First-principles data

Calculations on gaseous AlMe3(NH3)⁺ (doublet, cation of: amminetrimethylaluminium) with ωB97X-D3(BJ) yield a highest Hirshfeld-integrated spin density on a single methyl ligand of 0.77 and a Hirshfeld spin population of the ammine ligand of 0.01.